First-principles data

Calculations on a neutral N interstitial in A15 Mo3Si in Pm-3n (32-atom cell) with LDA yield an average DOS within approximately ±0.4 eV of the Fermi level of 0.490 states/eV per atom.

With PBEsol, we obtain for a neutral In vacancy (V_In) (site 1 of 2) in trigonal GaIn2Sb3 in P3m1, no. 156 (24-atom supercell) an average DOS within approximately ±0.4 eV of the Fermi level of 0.350 states/eV per atom.

With PBEsol, we obtain for In at the Ba position (In_Ba) in tetragonal Ba2NbO6Zr in P4/mmm, no. 123 (1/8 substitution) (remark: doubtful) an average DOS within approximately ±0.4 eV of the Fermi level of 0.176 states/eV per atom.

Calculations on cubic MoTaV4 in F-43m, no. 216 with PBEsol yield an average DOS within approximately ±0.4 eV of the Fermi level of 0.695 states/eV per atom.

With rSCAN, we obtain for Ag at the Mo position (Ag_Mo) in trigonal MoNbW in P3m1, no. 156 (doped with 16.7% silver) an average DOS within approximately ±0.4 eV of the Fermi level of 0.633 states/eV per atom.

Calculations on Sn at the Al position (Sn_Al) in MoSi2-type AlCr2 (1/9 substitution) with PBEsol yield an average DOS within approximately ±0.4 eV of the Fermi level of 0.804 states/eV per atom.

With r2SCAN, we obtain for Nb substituting for Ta in TaWMo in I4mm (1 in 9) an average DOS within approximately ±0.4 eV of the Fermi level of 0.407 states/eV per atom.

Calculations on NiIrSi2 in Pmn21 with PBEsol yield an average DOS within approximately ±0.4 eV of the Fermi level of 0.207 states/eV per atom.

Calculations on orthorhombic GePd2Si in Pmc21, no. 26 with PBE yield an average DOS within approximately ±0.4 eV of the Fermi level of 0.272 states/eV per atom.

With PBEsol, we obtain for hexagonal CrN3Sr3 in P63/m, no. 176 an average DOS within approximately ±0.4 eV of the Fermi level of 0.348 states/eV per atom.

With optB86b-vdW, we obtain for a neutral Ti vacancy (V_Ti) in 1T-S2Ti (27-atom supercell) (remark: doubtful: the cell, or its vacuum, may be too small for this result) an average DOS within approximately ±0.4 eV of the Fermi level of 0.130 states/eV per atom.

Calculations on monoclinic C5GeSi4Sn2 in Pm, no. 6 with PBE yield an average DOS within approximately ±0.4 eV of the Fermi level of 0.086 states/eV per atom.